Computed values

| Compound | Space group | System | Functional | Remark | Principal ²⁷Al hyperfine value (smallest in size) [MHz] | Principal ²⁷Al hyperfine value (middle in size) [MHz] | Principal ²⁷Al hyperfine value (largest in size) [MHz] |
|---|---|---|---|---|---|---|---|
| α-Al2O3 | R-3c | C on Al's site next to Si on Al's site, charge +1, spin 1/2, about C3 symmetry, nucleus: Al with 6 O at 1.82 to 2.17 Å, 3.0 Å from the atom with the most spin, mean of 3 alike | hybrid DFT (HSE06) | the isotropic part lacks core polarization | 4.26 | 4.62 | 7.93 |